First-principles data

[r²SCAN+rVV10 with HSE06 band edges] Ti(112̄0)/single-layer SnS₂ junction (remark: the sheet didn't stay whole; this method failed a lab check: a barrier's change between two contacts, against spectra): electron barrier = 0.178 eV, hole barrier = 2.286 eV
[r²SCAN+rVV10 with HSE06 band edges] rhombohedral Ba₃As₂O₈(011̄2) contacted by bcc Nb(110) (remark: this method failed a lab check: a barrier's change between two metals on one substrate): electron barrier = 1.57 eV, hole barrier = 4.70 eV
[r²SCAN+rVV10 with HSE06 band edges] Tl(0001)/ZrO₂(111) (baddeleyite type) interface: electron barrier = 0.89 eV
[r²SCAN+rVV10 with HSE06 band edges] P63/mmc Nb4AlC3(0001) on P21/c Ba3P14(011) (remark: this method failed a lab check: a barrier's change between two metals on one substrate): electron barrier = 1.03 eV, hole barrier = 1.41 eV
[r²SCAN with HSE06 band edges] NiSi₂ on Si(110) (remark: this method failed its lab check): electron barrier = 0.45 eV, hole barrier = 0.67 eV; vs expt.: NiSi2 on Si: Schottky barrier for electrons 0.66 eV (single crystal, film, (111) face, n-type, epitaxial silicide, interface contaminated with submonolayer carbon, approximate, lowered from clean value, I-V and photoresponse), Schottky barrier for holes 0.47 eV (single crystal, film, (111) face, p-type, type A epitaxial interface, 7-fold coordinated)
[r²SCAN with HSE06 band edges] Mo₃Si on Si(110), with Ag segregated at the interface (remark: this method failed its lab check): electron barrier = 0.54 eV, hole barrier = 0.58 eV
[r²SCAN with HSE06 band edges] Hf₅Ga₃ on BAs(001) (remark: this method failed its lab check): electron barrier = 0.80 eV, hole barrier = 0.96 eV
[r²SCAN+rVV10 with HSE06 band edges] tetragonal GeO₂(101) contacted by cubic YIr₂(111) (remark: this method failed a lab check: a barrier's change between two metals on one substrate): electron barrier = 0.58 eV, hole barrier = 3.17 eV
[r²SCAN with HSE06 band edges] Rh₂P on GaN(0001̄) (remark: this method failed its lab check): electron barrier = 2.43 eV, hole barrier = 0.72 eV
[r²SCAN with hybrid band edges] Mg₂Nd₂O₅ on top of GaAs (remark: a learned potential made the glass; this method failed its lab check; 4f levels left out): electron barrier = 1.772 eV, hole barrier = 2.231 eV
[r²SCAN+rVV10 with HSE06 band edges] Fd-3m NdPt2(110) on P6/mmm Li3N(10-10) (remark: this method failed a lab check: a barrier's change between two metals on one substrate; 4f levels left out): electron barrier = 0.26 eV, hole barrier = 1.74 eV
[r²SCAN with HSE06 band edges] IrSn on diamond(110) (remark: this method failed its lab check): electron barrier = 4.72 eV, hole barrier = 0.58 eV
[r²SCAN+rVV10 with HSE06 band edges] CuZn(110)/single-layer PdSe₂ junction (remark: the sheet didn't stay whole; this method failed a lab check: a barrier's change between two contacts, against spectra): electron barrier = 1.189 eV, hole barrier = 1.056 eV
[r²SCAN with HSE06 band edges] TiN on CdSe(0001) (remark: this method failed a lab check: a barrier's change between two contacts on one III–V crystal; this method failed a lab check: a barrier's change between two nitrides or other such compounds on Si or Ge): electron barrier = -0.25 eV, hole barrier = 1.66 eV
[r²SCAN with HSE06 band edges] OsO2 on 6H-SiC(0001) (remark: this method failed its lab check): electron barrier = 1.69 eV, hole barrier = 1.22 eV
[r²SCAN+rVV10 with HSE06 band edges] monoclinic ScTaO₄(010) contacted by hexagonal Hf(101̄0) (remark: this method failed a lab check: a barrier's change between two metals on one substrate): electron barrier = 0.81 eV, hole barrier = 4.98 eV